Ca<sub>4</sub>AsAt<sub>5</sub> (C2/m) / r²SCAN+rVV10 / nearest-neighbour Ca–As distance 2.91 Å / nearest-neighbour Ca–At distance 3.19 Å
Rb<sub>3</sub>Tl<sub>2</sub>Br<sub>9</sub> (P-3m1) / r²SCAN+rVV10 / nearest-neighbour Tl–Br distance 2.64 Å / nearest-neighbour Rb–Br distance 3.79 Å
TlHg<sub>2</sub>CdF<sub>8</sub> (Pmmm) / r²SCAN / nearest-neighbour Cd–F distance 2.35 Å / nearest-neighbour Hg–F distance 2.40 Å / nearest-neighbour Tl–F distance 2.40 Å
Ba3Ga2N4 (C2/c) / r²SCAN / nearest-neighbour Ga–N distance 2.00 Å / nearest-neighbour Ba–N distance 2.73 Å